Calculated properties

* the gas-phase addition Mo((CH3)3CN)2Cl2 + Si2H6 → Mo(SiH3NC(CH3)3)((CH3)3CN)(SiH3)Cl2: ωB97X-D3(BJ) entropy of the singlet transition state relative to the separated reactants at 298 K and 1 bar -194.1 J/(mol K), zero-point energy of the singlet transition state relative to the separated reactants 10.3 kJ mol⁻¹
* reaction of WHCl4 with H2 to form WH2Cl3 and HCl in the gas phase: ωB97X-D3(BJ) (ωB97X-V for some structures) ΔS‡(298 K, 1 bar) relative to separated reactants on the doublet surface -120.4 J/(mol K), vibrational zero-point component of Δ‡H on the doublet PES referenced to the separated reactants 8.6 kJ mol⁻¹
* the gas-phase ligand exchange MoHF5 + SiH4 → MoH2F4 + SiH3F: ωB97X-D3(BJ) entropy of the singlet transition state relative to the separated reactants at 298 K and 1 bar -144.3 J/(mol K), zero-point energy of the singlet transition state relative to the separated reactants 7.8 kJ mol⁻¹
* gas-phase addition Mo((CH3)3CN)2Cl2 + HCl → Mo((CH3)3CNH)((CH3)3CN)Cl3: ωB97X-D3(BJ) entropy of the singlet transition state relative to the separated reactants at 298 K and 1 bar -151.3 J/(mol K), zero-point energy of the singlet transition state relative to the separated reactants 0.1 kJ mol⁻¹
* the gas-phase ligand exchange ZrH2Cl2 + SiH4 → ZrH3Cl + SiH3Cl: ωB97X-D3(BJ) entropy of the singlet transition state relative to the separated reactants at 298 K and 1 bar -150.5 J/(mol K), zero-point energy of the singlet transition state relative to the separated reactants 10.5 kJ mol⁻¹